DFT results

TaTiN2 in P4/mmm, +2.4% biaxial strain in the (001) plane by LDA → strain normal to the (001) plane -0.742 %
tetrataenite (NiFe), +1.2% biaxial strain in the (001) plane by PBEsol → strain normal to the (001) plane -1.182 %